DFT results

- O_i in a-InGaZnO4 (quench rate 3 K/ps), at a site where it rests at charge 0 as a peroxide ion, with O bonded to Ga at 2.06 Å, In at 2.37 Å, In at 2.44 Å, and O bonded to Ga at 1.86 Å, In at 2.44 Å: r²SCAN (remark: a learned potential made the glass; not checked against measurements, and a related check on crystals missed; a single hole may be bound too weakly; one site in one model; includes a lasting rearrangement of the glass) transition level below conduction band (0/-1) 0.38 eV, transition level above valence band (0/-1) 1.06 eV